Calculated properties

α-quartz SiO2 [P3221], Ge on Si's site next to Mg on Si's site, charge -1, spin 1/2, about C1 symmetry, nucleus: Ge with 4 O at 1.73 to 1.74 Å, part of the defect, 1.74 Å from the atom with the most spin / r2SCAN on HSE06 geometries (remark: HSE06, which gave the structure, may spread the hole too far) / ⁷³Ge quadrupolar coupling constant: 22.2 MHz / spin density integrated over the atom's Voronoi cell: -0.005 electrons
OH/H-terminated Si₀.₅Ge₀.₅(100) (OH on Si and H on Ge in each dimer, alternating sides of the row), etch step (*GeH)(*Si)2Si(OH) + HF(g) + H2O(g) → (*GeH)(*Si)2SiF + H2O(g) + H2O(g) (HF replacing OH, with H2O as the proton's relay), at the Si that starts bonded to O at 1.66, Si at 2.35, Si at 2.36 and Ge at 2.47 Å, whose 1.66 Å bond breaks, 1.22 nm² cell / r2SCAN+rVV10 (remark: one random arrangement of the alloy) / equilibrium length of the product's new Si-F bond: 1.62 Å
amorphous SnO₂ network, reaction Sn-O + HCl → Sn-Cl + H-O of one molecule with one Sn-O bond, at one 2.05 Å bond picked as typical, with the attacked Sn bonded to 6 O, and the leaving O to 3 Sn at angles of 102° and 130° to the bond, before the molecule comes / r2SCAN+rVV10 (remark: a learned potential made the glass) / attacked-Sn Bader charge: 2.55 e / partial charge (Bader) on the leaving O: -1.29 e
CN adsorbate on NiAl(100), Al-terminated / RPBE//rev-vdW-DF2 (remark: the same calculation in rev-vdW-DF2 missed its lab check) / formation energy relative to CH₄(g), NH₃(g) and H₂(g): 2.19 eV
Ga-site-doped InGaZnO₄ (R3m, W/(W + Ga) = 4 at.%, N_W = 4.9×10²⁰ cm⁻³), crystal with Ga and Zn in separate layers, periodic array of neutral dopants, at the undoped r2SCAN lattice, site symmetry 3m, no spin-orbit coupling / LAK on r2SCAN geometries (remark: not checked against measurements; another form is close in energy, and other methods may prefer it) / band center of the lowest majority-spin W d-derived CB state above the valence-band maximum: 2.19 eV / onset of the lowest majority-spin W d-derived states in the conduction band above the VBM: 2.18 eV / top of the lowest W d level for majority spin inside the conduction band, VBM-referenced: 2.19 eV / occupancy of the lowest majority-spin W d level in the conduction band: 100 % / W character of the lowest majority spin W d-derived conduction-band level: 71 %
cubic ZnSe, substitutional Re on the Zn site / r2SCAN with HSE06 band edges / q_min (lowest stable charge state): 0.00 e
W [Im-3m], randomly placed Mg atoms on W sites, 6.0 per 100 lattice sites, atoms at rest, averaged over directions / LDA + Kubo-Greenwood on PBEsol geometries (remark: spin-orbit coupling, which is left out, would probably raise it) / ρ_res: 41.9 μΩ·cm / ρ_res/c (c = defect concentration): 7.0 μΩ cm per % of sites
C [Fd3̄m, cubic], pair made of a substitutional Al dopant and a substitutional Sn dopant, charge 0, spin 1/2, about Cs symmetry, nucleus: Al with 9 C at 1.76 to 2.25 Å and 1 Sn at 2.32 Å, part of the defect, 1.76 Å from the atom with the most spin / PBEsol on HSE06 geometries / ²⁷Al quadrupolar coupling constant: -12.7 MHz / spin density integrated over the atom's Voronoi cell: 0.025 electrons
transition state for the gas-phase ligand-exchange reaction MoI₄ + BCl₃ → MoClI₃ + BCl₂I, triplet path, step 1 of 2 / ωB97X-D3(BJ) / magnitude of the imaginary vibrational frequency: 92 cm-1 / sum of Hirshfeld atomic charges Σq over the fragment from reactant 1: 0.07 e / summed atomic spin populations Σρ_spin of the reactant 1 fragment: 1.95
amorphous In-Ga-Zn oxide (In:Ga:Zn = 4:2:3), O atom (bonded to 2 In, 1 Ga and 1 Zn; 3.08 Å from the defect) at an O vacancy with one H 2.2 Å away (charge -1; as H on metal; the missing O was bonded to 1 In, 1 Ga and 2 Zn; the metals nearest to the vacant site are Zn at 1.4 Å, Ga at 1.5 Å, Zn at 2.0 Å, In at 2.4 Å and Zn at 3.4 Å) / LAK on r2SCAN geometries (remark: such values missed their lab check; a learned potential made the glass; it may ionize in a larger cell; metals trap two of the electrons, and in HSE06 such forms are almost never as stable as charge +1) / nuclear quadrupole coupling constant C_Q of ¹⁷O: -1.97 MHz
thermal ALD of Mo5Si3 on Si-terminated Mo5Si3(110) from MoO2Cl2, then Si2Cl6, then H2, doses: 10 Pa for 2 s then 100 Pa for 10 s then 100 Pa for 10 s, with 5 s purges / a mean-field microkinetic model on optB88-vdW//rev-vdW-DF2 (worse than guessing on published processes) (remark: this model missed its lab check; saturation is unsure, as dense layers rebuild the surface; no growth of Mo5Si3, with solid SiO2 favoured; that may be false, as this functional puts deposition too far uphill) / net Mo atom uptake per ALD cycle at 400 °C: 0.00 atoms/nm² / net Si atom uptake per ALD cycle at 400 °C: -0.027 atoms/nm²
B₂H₆ on the chlorinated monoclinic HfO₂ (1̄11) surface (Cl: 2.3 terminal, 6.9 bridging per nm²), coverage 0.76 per nm², intact / r2SCAN+rVV10 / adsorbate net charge from Bader analysis: 0.00 e / vacuum level shift upon adsorption: -0.03 eV
InAs [F-43m], in biaxial tension in (111), equal strains in the plane, free along its normal / r2SCAN / change in volume when biaxially strained by 12%: 18.2 % / change in volume when biaxially strained by 14%: 21.5 % / change in volume when biaxially strained by 16%: 24.7 % / change in volume when biaxially strained by 18%: 28.0 % / change in volume when biaxially strained by 20%: 31.6 % / change in volume when biaxially strained by 22%: 35.1 %
a-GaZnO (Ga:Zn = 1:1), O atom (of a hydroxyl; neighbours Ga at 1.93 Å (which has 5 O), Zn at 2.02 Å (5 O), Zn at 2.14 Å (4 O); H at 0.983 Å; 0.98 Å from the defect) at interstitial H (charge +1; as a hydroxyl; nearest metals Zn at 2.3 Å, Ga at 2.6 Å, Ga at 2.6 Å, Zn at 2.6 Å and Zn at 2.7 Å), 1 eV broadening, energy scale calibrated to ZnO's measured peak / r2SCAN with half a core hole (remark: such values missed their lab check; a learned potential made the glass) / oxygen K-edge XAS onset (0.25 Mb cross-section threshold): 534.28 eV / O K-edge XAS centroid (528–548 eV): 540.72 eV / O K-edge XAS peak position (1st of 2 peaks): 536.8 eV / position of the 2nd of 2 oxygen K-edge absorption peaks: 541.2 eV
a-GaZnO (Ga:Zn = 5:1), Ga atom (bonded to 4 O at 1.82 to 1.86 Å), defect-free, quenched sample 8 / r2SCAN with semicore states (remark: such values missed their lab check; a learned potential made the glass; the sign means little, as η is near 1) / quadrupole interaction constant C_Q of the ⁷¹Ga nucleus: -17.1 MHz
In-Ga-Zn oxide (amorphous, 3:1:1 metal atomic ratio), O atom (bonded to 1 In and 2 Ga; 3.29 Å from the defect) at an O vacancy holding two H (charge 0; as two H on metals; the missing O was bonded to 2 In and 1 Ga; nearest metals In at 1.8 Å, Ga at 2.0 Å, In at 2.9 Å, Zn at 3.1 Å and In at 3.3 Å) / HSE06 on r2SCAN geometries (remark: such values missed their lab check; a learned potential made the glass; includes a lasting rearrangement of the glass) / nuclear quadrupole coupling constant C_Q of ¹⁷O: 5.07 MHz
ordered Mg₀.₅Zn₀.₅O [Pmc2₁, orthorhombic], substitutional Ru on the Zn site, an ordered alloy / DD-RSH-CAM / shortest Ru–O bond length, q = 0: 2.11 Å / Ru off-site displacement, q = 0: 0.11 Å
In-Ga-Zn oxide (amorphous, 1:4:1 metal atomic ratio), O atom (bonded to 2 Ga and 1 Zn; 3.33 Å from the defect) at an O vacancy holding two H (charge +2; as one H on metal and a hydroxyl; the missing O was bonded to 2 Ga and 1 Zn; nearest metals Ga at 1.9 Å, Ga at 2.2 Å, Zn at 2.6 Å, Ga at 3.0 Å and Ga at 3.6 Å) / r2SCAN (remark: such values missed their lab check; a learned potential made the glass) / nuclear quadrupole coupling constant C_Q of ¹⁷O: 5.79 MHz / EFG asymmetry parameter η: 0.52
vacancy-compensated Li-doped wurtzite ZnO (Li on 8.33% of cation sites, vacancies on 4.17% of O sites), stress-free, one quasi-random Zn44Li4O46 cell, lowest unconstrained path found for polarization reversal in 48 formula units / PBEsol (remark: not checked against measurements) / ferroelectric switching energy barrier: 45.0 meV per formula unit
an α-In2Se3-type monolayer of In2O3, in a form that is polar, but stacked as AbBaC, on its own relaxed lattice / LDA (remark: not checked against measurements) / E − E_polar: -0.87 meV per 5-atom cell
amorphous Ni36Al24O40, melt-quenched, begun with parallel moments / PBEsol (remark: its elements have begun to separate, so it may depend on the cell's size; one sample has a void; a learned potential made the glass) / density of states at the Fermi level: 0.60 states/(eV atom)
bare (101)-oriented anatase TiO₂ surface, etch step F2(g) → F (on 1 O) + F (on 1 Ti) (F2 breaking its F-F bond), 1.16 nm² cell / r2SCAN+rVV10 / highest occupied level of the slab relative to the vacuum level before reaction: -7.86 eV / LUMO level of the slab before the etch step (E_vac = 0): -4.97 eV / Δμ⊥ per cell (initial surface → TS, outward positive): -0.01 e Å
a-InZnO (In:Zn = 1:5), Zn atom (bonded to 4 O; 3.47 Å from the defect) at an O vacancy (charge 0; the missing O was bonded to 1 In and 3 Zn; nearest metals Zn at 1.7 Å, Zn at 1.7 Å, Zn at 1.7 Å, In at 2.5 Å and In at 3.4 Å) / HSE06 on r2SCAN geometries (remark: such values missed their lab check; a learned potential made the glass) / ⁶⁷Zn NMR quadrupolar coupling parameter C_Q: -20.9 MHz
In-Ga-Zn oxide (amorphous, 2:3:1 metal atomic ratio), O atom (bonded to 1 In, 1 Ga and 1 Zn; 2.85 Å from the defect) at an O vacancy holding two H (charge +2; as one H on metal and a hydroxyl; the missing O was bonded to 2 In and 1 Ga; nearest metals Ga at 1.8 Å, In at 2.1 Å, In at 2.5 Å, Ga at 2.9 Å and Zn at 3.1 Å) / LAK on r2SCAN geometries (remark: such values missed their lab check; a learned potential made the glass) / nuclear quadrupole coupling constant C_Q of ¹⁷O: 5.57 MHz
substitutional Cl on the O site in amorphous In-Ga-O (In:Ga = 1:2), mean over sites / r2SCAN (remark: a learned potential made the glass; not checked against measurements; a lower hop is often missed; one hop doesn't show how mobile it is) / minimum Ea for a single Cl hop (q = +1): 1.91 eV
the aqueous cleavage of the In-O bond of In(OH)2(H2O)-OIn(OH)2(H2O) (a cluster model of In2O3) by HF2⁻, 3 further explicit waters, etchant at 1 mol/L, a path on which the metal first binds the new group / PBE0-D3(BJ)/SMD//B3LYP-D4 (remark: this method missed its lab check; the metal has fewer neighbors than in many solids, so may react far more easily than its film; the metal may hold too few waters; ωB97M-V's barriers on metals are below measured ones; forms with a further bridge, which can be much lower, were left out) / largest free energy barrier at 25 °C measured from the reactants or any preceding minimum: 36.7 kJ mol⁻¹ / log10 k (Eyring, per bond, k in s⁻¹, 25 °C, 1 M etchant): 6.4
H_i close to the Si(111)–Si₃N₄ boundary, 0.9 Å into the amorphous Si3N4 from interface 1, bonded to 1 N at charge +1, bonded to 1 N at charge -1 / HISS (remark: one site in one model; one charge is only metastable; the H stays a proton, with its electrons on the stack's own atoms; the same calculation in HSE06 missed its lab check) / defect level (+1/0) above EV of silicon: 2.16 eV / defect level (+1/-1) above EV of silicon: 1.71 eV
a shorted capacitor of polar (Pca21) Hf0.5Zr0.5O2 (001) between CoSi2(110) electrodes, 8 cation planes thick, ordered alloy, fluorite-type CoSi2 strained to fit the film, abrupt single-domain model, polarization counted from cubic fluorite / LDA on r2SCAN+rVV10 geometries (remark: the same calculation in HSE06 missed its lab check) / φBn at the interface where P points from the film into the electrode: 1.65 eV
F-terminated Si(100)-(2×1) (one F per dimer atom), surface Si atom (bonded to F and 3 Si, and to N of the adsorbate; 1.2 Å below the adsorbate-free surface's top heavy atom) beside intact adsorbed HfCp(NMe2)3, coverage 0.85 per nm² / PBEsol ΔSCF on r2SCAN+rVV10 geometries (remark: its lab check passed, but had no case like this; partly dissociated, with a bond stretched by over 18%; at best metastable, as a reacted form is lower) / Si 2p3/2 binding energy (referenced to the vacuum level of the adsorbate-free surface, calibrated to one measured line): 106.69 eV / Si 2p3/2 CLS relative to the substrate component: 1.06 eV
amorphous Zr₂Al₂O₇ network, reaction Zr-O + NH3 → Zr-NH2 + H-O of one molecule with one Zr-O bond, at one 2.17 Å bond picked as typical, with the attacked Zr bonded to 7 O, and the leaving O to 1 Al and 2 Zr at angles of 97° and 107° to the bond / r2SCAN+rVV10 (remark: this method missed its lab check on reaction energies; a learned potential made the glass; other bonds change too; the search is unsure in glasses with a metal; the attacked bond doesn't fully break) / Gibbs free energy of reaction at 25 °C with each gas at 1 bar: 3.11 eV / Gibbs free energy of reaction at 400 °C with each gas at 1 bar: 3.76 eV / Gibbs free energy of reaction at 900 °C with each gas at 1 bar: 4.59 eV
Si vacancy near the HfSiO₄/Si(001) interface, 1.8 Å into the Si from interface 1, the upper (001) face of Si against HfSiO4, at a site bonded to 4 Si / HSE06 (remark: one site in one model; a nearby site is lower; a lower state of another sort isn't counted; the defect moves or rebonds away from this site; this method missed its lab check) / optical (vertical) transition level ε_opt(+2→+1) above the valence band edge of Si: 0.23 eV / Franck-Condon shift in the final state of the +2 → +1 charge transition: 0.22 eV / ΔQ (+2/+1): 2.6 amu^½ Å
alpha-Al2O3 [R-3c], Te on O's site, net spin 1 μB at charge +1 and 0 μB at charge 0 / DD-r2SCAN / ΔQ (+1/0): 2.64 amu^½ Å / max. atomic displacement, +1/0: 0.19 Å